DFT results

a-SiO2 with a surface OH coverage of 4.1 per nm², reaction O-[C3H9Si]* + HfCpCl3 → O-Hf(C5H5)Cl2* + [C3H9Si]Cl (HfCpCl3 = trichloro(cyclopentadienyl)hafnium) at a full inhibitor layer of (dimethylamino)trimethylsilane (bound by SiMe3(NMe2) + H* → SiC3H9* + C2H7N; 2.8 per nm²), cell footprint 1.45 nm²; rev-vdW-DF2//r²SCAN+rVV10 (remark: not checked against measurements; one patch of a glass that a learned potential made; the slab has a lower form); transition-state energy referenced to the reactants at infinite separation 1.52 eV; reaction barrier from the adsorbed state 2.01 eV; reaction energy to the adsorbed products, relative to the separated reactants 0.37 eV; overall energy change of reaction from isolated reactants to isolated products 0.31 eV